Within DD-r2SCANH, orthorhombic perovskite AlO₃Sc is found to have a calculated widest gap near the Fermi level of 7.661 eV and a calculated gap between filled and empty levels of 7.661 eV.
Within HSE06, Mn₂SiW (Cmmm, orthorhombic) is found to have a shear modulus (Hill average) of 186.4 GPa, a Young's modulus (Hill average) of 462.9 GPa, an elastic constant C11 of 521.0 GPa, an elastic constant C12 of 197.3 GPa, an elastic constant C13 of 168.5 GPa and an elastic constant C33 of 577.7 GPa.
Within r²SCAN, a neutral Sc vacancy in L12 ScIr3 (Pm-3m) (32-atom cell, Sc-rich) is found to have a formation energy of 4.9 eV.
Within r²SCAN, Ge₄Hf₃NbPt₄ (Pm, monoclinic) is found to have a mean distance from Hf to its 15 nearest neighbours of 3.066 Å and a mean distance from Nb to its 15 nearest neighbours of 3.058 Å.